Simulation summary

PBEsol on rescaled r²SCAN geometries gives an added oxygen atom in amorphous Ni55W45 (in one cell, at the highest saddle of the easiest endless path, with nearby atoms Ni 1.85, W 2.04, W 2.05, W 2.07, Ni 2.14, W 2.49 Å away, without zero-point energy) (remark: not checked against measurements; for H in metallic glasses such barriers are mostly above the measured ones; a learned potential made the glass) an overall activation barrier per atom for permeation from triplet O2 in the gas phase of -0.42 eV.

PBEsol on rescaled r²SCAN geometries gives an added oxygen atom in amorphous TiB2 (one amorphous cell, bottleneck saddle of the minimum-barrier percolation path, B 1.36 Å, Ti 1.90 Å, Ti 2.04 Å, Ti 2.40 Å nearby, zero-point energy excluded) (remark: not checked against measurements; for H in metallic glasses such barriers are mostly above the measured ones; a learned potential made the glass) an overall activation barrier per atom for permeation from triplet O2 in the gas phase of -0.72 eV and an activation energy of the diffusion coefficient of 2.72 eV.

r2SCAN meta-GGA predicts that an added sulfur atom in amorphous Ti35Si22N43 (average over simulation cells, zero-point energy not included) (remark: not checked against measurements; the glass itself settled at a saddle, which makes this unsure; for H in metallic glasses such barriers are mostly above the measured ones; a learned potential made the glass) has an overall activation barrier per atom for permeation from triplet S2 in the gas phase of 1.33 eV.

PBEsol on rescaled r²SCAN geometries gives an extra He atom in amorphous Ta2N (mean over cells, without zero-point energy) (remark: not checked against measurements; a cell of the glass isn't fully settled; the settled glass's own saddles weren't calculated, which makes the barrier unsure; one hop may have a higher saddle; for H in metallic glasses such barriers are mostly above the measured ones; a learned potential made the glass) an activation energy of permeability per atom relative to He gas of 3.91 eV.

r2SCAN meta-GGA gives an added helium atom in amorphous MoN (in one cell, at the highest saddle of the easiest endless path, with nearby atoms Mo 1.83, N 1.84, N 1.96, N 1.99, Mo 2.27 Å away, without zero-point energy) (remark: not checked against measurements; a lower path may have been missed; for H in metallic glasses such barriers are mostly above the measured ones; a learned potential made the glass) an activation energy of permeability per atom relative to He gas of 3.83 eV and an activation energy of the diffusion coefficient of 2.80 eV.

PBEsol on rescaled r²SCAN geometries gives an added hydrogen atom in amorphous Ru70Ta30 (single cell, highest saddle of the easiest percolating path, neighbours Ru 1.68, Ta 1.93, Ta 1.94 Å, no ZPE) (remark: the same calculation in r2SCAN missed its lab check on diffusion barriers; for H in metallic glasses such barriers are mostly above the measured ones; a learned potential made the glass) a per-atom activation energy of the permeation coefficient with H2 gas as the reference state of 0.26 eV and an activation energy of the diffusion coefficient of 0.53 eV.

RPBE on rescaled r²SCAN geometries gives an added nitrogen atom in amorphous Ir45Ta55 (average over simulation cells, zero-point energy not included) (remark: not checked against measurements; for H in metallic glasses such barriers are mostly above the measured ones; a learned potential made the glass) a per-atom activation energy of the permeation coefficient with N2 gas as the reference state of 0.77 eV and an activation energy of the diffusion coefficient of 2.76 eV.

r2SCAN meta-GGA gives an extra O atom in amorphous Ti47N33O20 (in one cell, at the highest saddle of the easiest endless path, with nearby atoms Ti 1.93, Ti 2.00, Ti 2.08, Ti 2.15 Å away, without zero-point energy) (remark: not checked against measurements; an unconverged hop may be higher; exchange with the host's own atoms wasn't searched, and may be easier; for H in metallic glasses such barriers are mostly above the measured ones; a learned potential made the glass) an overall activation barrier per atom for permeation from triplet O2 in the gas phase of -2.15 eV.

r2SCAN meta-GGA gives an extra N atom in amorphous Ru80P20 (mean over cells, without zero-point energy) (remark: not checked against measurements; for H in metallic glasses such barriers are mostly above the measured ones; a learned potential made the glass) a per-atom activation energy of the permeation coefficient with N2 gas as the reference state of 1.75 eV and an activation energy of the diffusion coefficient of 1.33 eV.

PBEsol on rescaled r²SCAN geometries gives an extra Cl atom in amorphous TaC (in one cell, at the highest saddle of the easiest endless path, with nearby atoms Ta 2.36, Ta 2.39, Ta 2.44, C 2.50, C 2.50, Ta 2.86, Ta 2.97 Å away, without zero-point energy) (remark: not checked against measurements; an unconverged hop may be higher; for H in metallic glasses such barriers are mostly above the measured ones; a learned potential made the glass) a per-atom activation energy of the permeation coefficient with Cl2 gas as the reference state of 4.24 eV.

r2SCAN meta-GGA predicts that an extra F atom in amorphous W36Si14N50 (in one cell, at the highest saddle of the easiest endless path, with nearby atoms Si 1.76, W 2.05, N 2.25 Å away, without zero-point energy) (remark: not checked against measurements; for H in metallic glasses such barriers are mostly above the measured ones; a learned potential made the glass) has a per-atom activation energy of the permeation coefficient with F2 gas as the reference state of -0.33 eV.

r2SCAN meta-GGA gives an added chlorine atom in amorphous Ta50C25N25 (in one cell, at the highest saddle of the easiest endless path, with nearby atoms Ta 2.34, Ta 2.35, Ta 2.35, N 2.57, Ta 2.57 Å away, without zero-point energy) (remark: not checked against measurements; for H in metallic glasses such barriers are mostly above the measured ones; a learned potential made the glass) a per-atom activation energy of the permeation coefficient with Cl2 gas as the reference state of 2.94 eV.